Computed values

Calculations on trigonal CaPtSbO6 (space group #163) with r²SCAN yield a modulus of rigidity (G) of 50.4 GPa, a modulus of elasticity of 132 GPa, a Poisson coefficient of 0.30, a density of 6.36 g/cm³, a bulk modulus (K) of 98.0 GPa and a universal anisotropy index (5G_V/G_R + K_V/K_R − 6) of 0.82.
With r²SCAN, we obtain for orthorhombic HfCu6Al6 (space group #71) a modulus of rigidity (G) of 86.7 GPa, a modulus of elasticity of 215 GPa, a Poisson coefficient of 0.24, a density of 6.71 g/cm³, a bulk modulus (K) of 138 GPa and a universal anisotropy index (5G_V/G_R + K_V/K_R − 6) of 0.13.